## PdHgS2 [P3m1]
hybrid DFT (HSE06) results
remark: doubtful: it relaxed to a cell whose proportions differ from the given one's by over 8%
E_form: -0.14 eV atom⁻¹